{"formula": "Al5P2As2Sb", "sg": "Imm2, No. 44", "xc": "PET-MAD-S 1.6 (machine-learned potential)", "Voigt–Reuss–Hill shear modulus [GPa]": 39.33, "Young's modulus (Voigt–Reuss–Hill average) [GPa]": 98.97, "Poisson's ratio (Voigt–Reuss–Hill average)": 0.258, "theoretical Vickers hardness (Hv, empirical model) [GPa]": 5.939, "longitudinal wave velocity of the polycrystalline aggregate [km s⁻¹]": 5.989, "speed of sound (shear waves, polycrystal) [km s⁻¹]": 3.419}